DFT results

* Sc adatom on substrate-free graphene with a V2 (divacancy) defect: RPBE on r²SCAN+rVV10 geometries (remark: not checked against measurements; leaving the opening costs more) penetration barrier through the sheet from the landing site 1.08 eV
* hexagonal tantalum disilicide in P6_222, O at an interstitial site: r2SCAN (remark: not checked against measurements) formation energy relative to the most stable O site in the extreme Ta-rich limit, where a native defect has zero formation energy 0.79 eV, formation energy relative to the most stable O site in the extreme Si-rich limit, where a native defect has zero formation energy 1.74 eV, relative formation energy of O (most stable site = 0) at chemical potentials midway between the two limits 0.00 eV
* amorphous In-Ga oxide (In:Ga = 3:1), O atom (bonded to 2 In and 2 Ga at 1.86 to 2.55 Å), defect-free, quenched sample 2: r2SCAN (remark: such values missed their lab check; a learned potential made the glass) C_Q(¹⁷O) 4.60 MHz, EFG tensor asymmetry 0.66
* Nb2C in Pnma: rev-vdW-DF2 (remark: not checked against measurements) ΔHf(298 K), harmonic approximation -0.561 eV per atom
* BH2OC(CH3)(CHC(CH3)(O))* → BH2* + acac* on Ni(111), acac: acetylacetonate: r²SCAN+rVV10//rev-vdW-DF2 (remark: the same calculation in rev-vdW-DF2 missed its lab check) activation barrier relative to the adsorbed reactant 0.83 eV, saddle-point energy with respect to the gaseous reactant -1.22 eV
* Hf_Ni defect 4.2 Å beneath the Al/Ni-terminated (110) surface of NiAl: rev-vdW-DF2 (remark: this method missed its lab check on pure metals) reaction energy for substituting Hf for Ni, consuming solid Hf and forming ferromagnetic solid Ni 2.48 eV
* HF2⁻-induced splitting of SiF3-OSi(OH)F2 (SiO2 model cluster) at its Si–O bond under aqueous conditions, associative attack at 1 molar etchant, with 3 more water molecules included explicitly: PBE0-D3(BJ)/SMD//B3LYP-D4 (remark: this method missed its lab check) free energy of the product complex with respect to the isolated reactants at 25 °C -52.7 kJ mol⁻¹
* clean Co(0001), S atom (in C6H5S; bonded to C, and to 2 Co of the surface) of reacted PhSH (split into C6H5S (on Co) and H (on Co)), adsorbed at a surface density of 1.19 × 10¹⁴ per cm²: RPBE ΔSCF on r²SCAN+rVV10 geometries (remark: its lab check passed, but had no case like this; other products may be lower) BE(S 2p3/2) relative to the Fermi edge with single-line experimental calibration 162.33 eV